Calculated properties

| crystal | case | method | remark | result |
|---|---|---|---|---|
| a-InGaZnO (In:Ga:Zn = 2:3:1) | O atom (bonded to 2 Ga and 1 Zn; 3.31 Å from the defect) at an O vacancy (charge +2; the missing O was bonded to 2 In and 1 Ga; nearest metals In at 1.7 Å, Ga at 2.1 Å, In at 2.5 Å, Ga at 2.8 Å and Zn at 3.0 Å) | r2SCAN meta-GGA | not checked against measurements; a learned potential made the glass; includes a lasting rearrangement of the glass; without the cell's charged background, about 0.2 eV higher per unit of positive charge; with the core hole its sign may differ | initial-state O 1s core-level shift (CLS) from the mean O binding energy in the defect-free film 0.12 eV; initial-state chemical shift of the O 1s XPS binding energy from the same atom's defect-free value 0.08 eV |
| Mn-doped SiGe (F-43m, 3.7×10²⁰ cm⁻³, 1.56% of Si sites substituted) | ordered alloy, neutral dopants in a periodic supercell, undoped r2SCAN lattice parameters, without SOC | r2SCAN meta-GGA | not checked against measurements; its carriers are neither clearly free nor bound; the valence band edge is ill-defined | dopant-induced shift ΔE of the lowest-lying sublevel of the majority-spin valence-band edge -0.189 eV; spectral weight w of the lowest-lying sublevel of the majority-spin valence-band edge 63 %; doping-induced energy shift of the second-lowest VBM sublevel, majority spin 0.511 eV; spectral weight of the second-lowest VBM-derived level (majority spin) 35 % |
| freestanding ZrO2 membrane with (111) faces and 6 cation layers, derived from the monoclinic P21/c polymorph | no surface passivation, Y incorporated on Zr sites of the second cation layer from the top, 2 per 49 Å² cell along with 1 oxygen vacancy | r2SCAN+rVV10 | not checked against measurements | mean bond-vector displacement upon doping in cation plane 1 from the face nearest the dopants 0.43 angstrom; mean bond-vector displacement upon doping in cation plane 2 from the face nearest the dopants 0.35 angstrom; mean bond-vector displacement upon doping in cation plane 3 from the face nearest the dopants 0.15 angstrom; mean bond-vector displacement upon doping in cation plane 4 from the face nearest the dopants 0.08 angstrom; mean bond-vector displacement upon doping in cation plane 5 from the face nearest the dopants 0.04 angstrom; mean bond-vector displacement upon doping in cation plane 6 from the face nearest the dopants 0.02 angstrom |
| the gas-phase reaction AlMe2(StBu) → AlMe2(SH) + Me2C=CH2 | - | PBE0-D3(BJ) | not checked against measurements | molar entropy of activation for one step at 298 K and 1 bar 31 J/(mol K) |
| rock-salt BaO with 2 Mg for Ba in 16 formula units | one quasi-random cell, stress-free, space group Cm, pseudocubic axes a ≤ b ≤ c | PBEsol on r2SCAN+rVV10 geometries | not checked against measurements | mean Born effective charge Z*aa of Mg 1.88 e; mean Born effective charge Z*bb of Mg 1.88 e; average c-axis Born charge of magnesium 1.90 e; mean Born effective charge Z*aa of Ba 2.70 e; mean Born effective charge Z*bb of Ba 2.70 e; average c-axis Born charge of barium 2.69 e |
| the gas-phase ligand exchange MoOF4 + BCl3 → MoOClF3 + BCl2F | - | transition-state theory with Eckart tunneling on CCSD(T)//ωB97X-D3(BJ) | not checked against measurements; its basis overbinds saddles with such heavy atoms, so the barrier is probably too low | log₁₀ of the second-order rate constant (cm³ molecule⁻¹ s⁻¹) in the infinite-pressure limit at 100 °C -15.7; log₁₀ of the second-order rate constant (cm³ molecule⁻¹ s⁻¹) in the infinite-pressure limit at 200 °C -15.5; log₁₀ of the second-order rate constant (cm³ molecule⁻¹ s⁻¹) in the infinite-pressure limit at 300 °C -15.3; log₁₀ of the second-order rate constant (cm³ molecule⁻¹ s⁻¹) in the infinite-pressure limit at 400 °C -15.2 |
| amorphous ternary oxide containing indium and gallium in a mole ratio of 2 to 1 | O atom (bonded to 4 In; 3.99 Å from the defect) at an O vacancy (charge 0; the missing O was bonded to 2 In and 1 Ga; nearest metals Ga at 1.6 Å, In at 1.9 Å, In at 2.6 Å, Ga at 3.1 Å and In at 3.6 Å) | r2SCAN meta-GGA | such values missed their lab check; a learned potential made the glass | oxygen-17 quadrupolar coupling C_Q 3.02 MHz; asymmetry parameter of the nuclear quadrupole interaction 0.39 |
| c-silicon | substitutional Al paired with interstitial O, overall spin moment 0 μB when the defect charge is +1, 1 μB when it is 0 | DD-r2SCAN | one charge is never the lowest (negative U); from an extrapolated curve; such values missed their lab check | reorganization energy in charge state +1, from the optimized geometry of charge state 0 0.59 eV; reorganization energy in charge state 0, from the optimized geometry of charge state +1 1.00 eV |
| a-InGaZnO4 at a low density of 5.24 g/cm³ | O atom (bonded to 1 In, 1 Ga and 1 Zn; 3.71 Å from the defect) at an O vacancy with one H 2.3 Å away (charge +1; as H on metal; the missing O was bonded to 1 In, 1 Ga and 1 Zn; the metals nearest to the vacant site are In at 2.1 Å, Zn at 2.4 Å, Ga at 3.3 Å, In at 3.5 Å and Zn at 3.7 Å) | HSE06 on r2SCAN geometries | such values missed their lab check; a learned potential made the glass; includes a lasting rearrangement of the glass | oxygen-17 quadrupolar coupling C_Q 5.92 MHz |
| AlH3(N(CH3)3) adsorbed on Al-terminated RuAl(100) precovered with 2.5 Me-amd per nm² | 1.61 nm² cell, Me-amd: N,N'-dimethylacetamidinate | r2SCAN+rVV10//rev-vdW-DF2 | the same calculation in rev-vdW-DF2 missed its lab check on clean surfaces | chemisorption or physisorption energy (negative if bound) -1.78 eV |
| alpha-cristobalite SiO2 (101) surface carrying 4.9 × 10¹⁴ single silanols/cm² | band of the O-H stretch of hydrogen-bonded OH bonded to Si (one mode per cell) at the reacting site before the step Zr-O-H* + Hf(NMe2)4 → Zr-O-Hf(NMe2)3* + HNMe2 (earlier: ZrCl4 binds at O-H and loses Cl as HCl, then H2O replaces the grafted group's Cl with OH, releasing HCl (three times)), in-plane cell area of 1.6 nm² | r2SCAN+rVV10 | - | mean bond distance of the stretching bonds 0.981 angstrom; Cartesian interatomic force constant along the bond 40.1 eV/Å²; hydrogen-bonding distance r(H···O) 1.78 angstrom |
| gas-phase dissociation ScEt2(NH2)⁺ → ScEt2 + NH2⁺ | - | ωB97M-V//ωB97X-D3(BJ) | not checked against measurements | dissociation energy D_0 8.29 eV |